DFT results

A neutral S-on-Se antisite defect (S_Se) (site 1 of 2) in Pb7S4Se3 (space group C2/m, #12) (42-atom simulation cell, with respect to the elemental phases) was studied in DFT-PBEsol, where its formation energy equals 0.0 eV.
A neutral Te-site vacancy (V_Te) (site 3 of 3) in Ga7InTe3Se5 (space group P3m1, #156) (48-atom simulation cell, with respect to the elemental phases) was studied in rev-vdW-DF2, where its formation energy equals 0.5 eV.